With AM05, we obtain for rhombohedral Mg$_3$Pb$_4$Se$_2$Te$_5$ (space group R3m, rhombohedral) a calculated band gap of 0.69 eV.
With HSEsol, we obtain for tetragonal Al$_3$CuNiRu (space group P4mm, tetragonal) a V/N of 12.5 Å³/atom.
With DFT (PBEsol), we obtain for RbAgBr2 (space group P4/nmm) (remark: doubtful) a m$_h$* (harmonic average over directions) of 0.965 m0.
Calculations on hexagonal C$_8$Lu (space group P6/mmm, hexagonal) with optB86b-vdW yield a ΔE$_f$ of 0.02 eV/atom.